First-principles data

Crystal  Case  Functional  Remark  Additional s electron count in the atom's sphere compared with its defect-free value
InGaZnO4 (amorphous, low density, 5.24 g/cm³)  Zn atom (with a share of the trapped electrons; neighbours O at 1.98, 1.99 and 2.02 Å; nearest metal In at 2.66 Å; 4.3 Å from the defect) at interstitial H (charge -1; as a hydroxyl; nearest metals Ga at 2.5 Å, In at 2.6 Å, In at 2.9 Å, Ga at 2.9 Å and In at 3.0 Å)  r2SCAN  a learned potential made the glass; metals trap two of the electrons, and in HSE06 such forms are almost never as stable as charge +1; includes a lasting rearrangement of the glass  0.05